Computed values

crystal, space group, functional, remark, formation energy [eV per atom]
Co₃FeNi₃Pt, P4mm, BLYP, doubtful: it includes the strain energy of another functional's geometry, -0.04
Ag2H2PCl, Amm2, PBE+D3, doubtful: it includes the strain energy of another functional's geometry, 0.05
Pb3HfZr2O9, Cmmm, MACE-MPA-0 (machine-learned potential), -, -2.60
HfS₃SeSn, P3m1, PET-OMat-S+D3(BJ) (machine-learned potential), -, -1.07
C₅Ta₄W, R-3m, GGA-PBEsol, -, -0.49
CdHgSSe, P3m1, WC, -, -0.40
beta-NaFeO2-type GaLiSe₂, -, WC, doubtful: it includes the strain energy of another functional's geometry, -0.88
LaNbO₄, P-4m2, GGA-PBE, -, -2.74